{"compound": "Ta2NbO6", "space_group": "P42/mnm", "system": "neutral Ta vacancy, 36-atom cell, from the pure elements", "method": "GGA-PBEsol", "E_form [eV]": 2.04}
{"compound": "trigonal Ba3AlSn2O9", "space_group": "P-3m1", "system": "neutral interstitial aluminum, 30 atoms per supercell", "method": "HSE03+SOC", "density of states within about 0.4 eV of the Fermi energy [states/eV per atom]": 0.045}
{"compound": "tetragonal IrAu8(110) surface", "space_group": "I4/mmm", "system": "18.2 Å slab", "method": "GGA-PBEsol", "surface formation energy [J/m2]": 1.22}
{"compound": "tetragonal Ag3Cu2(101) surface", "space_group": "P4/nmm", "system": "5.6 Å slab", "method": "HSE", "remark": "doubtful: it includes the strain energy of another functional's geometry", "surface formation energy [J/m2]": 0.99}
{"compound": "cubic MgZrRhGa", "space_group": "F-43m", "method": "rSCAN", "density of states within about 0.4 eV of the Fermi energy [states/eV per atom]": 0.417}
{"compound": "Mg4Ag3Ge", "space_group": "R-3m", "system": "(11-20) surface, 7.0 Å film", "method": "HSE", "remark": "doubtful", "electron work function [eV]": 3.89}
{"compound": "delafossite PtCoO2", "system": "silver substitutional on platinum, 14.3% Ag doping", "method": "BEEF-vdW", "density of states within about 0.4 eV of the Fermi energy [states/eV per atom]": 0.265}
{"compound": "hexagonal Hf3Ir2CuAl3(10-10) surface", "space_group": "P-62m", "system": "12.4 Å slab", "method": "r²SCAN", "average nearest-neighbor distance [Å]": 2.605, "film thickness measured between the outermost atomic centers [Å]": 10.86, "shortest interatomic distance [Å]": 2.499}
{"compound": "cubic Mg2RuH6(111) surface", "space_group": "Fm-3m", "system": "3.8 Å slab", "method": "HSE12", "E_vac − E_VBM [eV]": 6.49}
{"compound": "tetragonal WRu2Ni", "space_group": "P4/mmm", "method": "r2SCAN+SOC", "density of states within about 0.4 eV of the Fermi energy [states/eV per atom]": 0.643}
{"compound": "orthorhombic ZrRh8Sb2", "space_group": "Immm", "system": "neutral interstitial zirconium, 33 atoms per supercell, pure elements as reference", "method": "r2SCAN+SOC", "E_form [eV]": -2.87}
{"compound": "hexagonal Sc2ZrS3", "space_group": "P6_3/mmc", "system": "titanium substitutional on zirconium, 1 out of 6", "method": "HSE", "remark": "doubtful: the cells may differ in a second way, such as a distortion that only some of them made, so their differences needn't come from the stated change", "energy of substitution [eV]": 0.76}
{"compound": "orthorhombic MgZn2Se2Te", "space_group": "Imm2", "method": "GGA-PBEsol", "computed largest gap near E_F [eV]": 1.119, "computed E_gap (HOMO-LUMO) [eV]": 1.119}
{"compound": "orthorhombic YNbN2", "space_group": "Pnma", "method": "SevenNet-0 (machine-learned potential)", "E_form [eV/atom]": -1.38}
{"compound": "SrPd2P4", "space_group": "I4/mmm", "method": "GGA-PBEsol", "atomic volume [Å³/atom]": 19.0}
{"compound": "hexagonal Y2Fe3Si(10-10) surface", "space_group": "P6_3/mmc", "system": "4.4 Å slab", "method": "HSE", "remark": "doubtful: it includes the strain energy of another functional's geometry", "surface formation energy [J/m2]": 0.99}
{"compound": "tetragonal Sc2IrCo", "space_group": "P4/mmm", "system": "neutral hydrogen at an interstitial site, 32 atoms per supercell", "method": "PBEsol+DMFT", "long-time d-shell moment in the paramagnet (maximum over sites) [Bohr magnetons]": 0.398, "largest instantaneous d-electron local moment [Bohr magnetons]": 1.464}
{"compound": "Mg3BN3", "space_group": "P4/mmm", "system": "(110) surface, 6.5 Å film", "method": "r²SCAN", "computed E_g^dir [eV]": 1.472}
{"compound": "Ag2Cr3TaS8", "space_group": "P2/m", "system": "neutral Cr vacancy (site 1 of 2), 28-atom cell", "method": "HSE", "remark": "not the ground state; doubtful: the moment doesn't fit the electron count, so bands are partly filled on this k-mesh", "computed largest gap near E_F [eV]": 0.709, "computed E_gap (HOMO-LUMO) [eV]": 0.000, "total spin moment m_s of the cell [Bohr magnetons]": 12.25, "largest local magnetic moment (spin contribution) [Bohr magnetons]": 3.048}
{"compound": "tetragonal TiPt2Al(110) surface", "space_group": "P4/mmm", "system": "4.0 Å slab", "method": "GGA-PBEsol", "density of states within about 0.2 eV of the Fermi energy [states/eV per atom]": 0.808}
{"compound": "TiSiC2", "space_group": "Pmc21", "method": "SCAN", "remark": "doubtful: it includes the strain energy of another functional's geometry", "E_form [eV/atom]": -0.25}
{"compound": "monoclinic Tl3SCl", "space_group": "C2/m", "system": "neutral interstitial thallium, 30 atoms per supercell, pure elements as reference", "method": "rVV10", "E_form [eV]": 0.70}
{"compound": "Rh2Pt", "space_group": "Pnma", "method": "HSE", "computed energy gap [eV]": 0.00}
{"compound": "Ba3Sr2Pt", "space_group": "Immm", "method": "GGA-PBEsol", "atomic volume [Å³/atom]": 49.3}
{"compound": "tetragonal Sr2MgIr4Sb3", "space_group": "P-4m2", "system": "lead substitutional on antimony (5-fold site), 1 out of 12", "method": "PET-MAD-S 1.6 (machine-learned potential)", "energy of substitution [eV]": 1.12}
{"compound": "monoclinic Ga2NP", "space_group": "Cm", "system": "cadmium substitutional on gallium (site 1 of 6), 1 out of 12", "method": "GGA-PBEsol", "density of states within about 0.4 eV of the Fermi energy [states/eV per atom]": 0.095}
{"compound": "rhombohedral BaSr8As6", "space_group": "R-3", "method": "PET-OMAD-S (machine-learned potential)", "elastic tensor component C44 [GPa]": 28.20, "ν_H": 0.287}
{"compound": "KCdBiCl6", "space_group": "P312", "system": "(11-20) surface, 13.8 Å film", "method": "MACE-MPA-0 (machine-learned potential)", "surface formation energy [J/m2]": 0.16}
{"compound": "tetragonal Nb2RhCo2", "space_group": "P4/mbm", "system": "neutral antisite niobium on the rhodium sublattice, 30 atoms per supercell", "method": "GGA-PBEsol", "density of states within about 0.4 eV of the Fermi energy [states/eV per atom]": 0.800}
{"compound": "tetragonal Ca2Pt3CuGa4", "space_group": "P-4m2", "system": "neutral antisite gallium on the platinum sublattice (4-fold site), 30 atoms per supercell, pure elements as reference", "method": "r2SCAN-L", "remark": "doubtful: it includes the strain energy of another functional's geometry", "E_form [eV]": 1.01}
{"compound": "monoclinic In4Al3As2Sb5", "space_group": "Cm", "system": "magnesium substitutional on indium (site 3 of 4), 1 out of 12", "method": "r2SCAN+rVV10", "energy of substitution [eV]": 0.08}
{"compound": "rhombohedral Ga6AsSb5", "space_group": "R3", "method": "r2SCAN+rVV10", "computed largest gap near E_F [eV]": 0.205, "computed E_gap (HOMO-LUMO) [eV]": 0.205}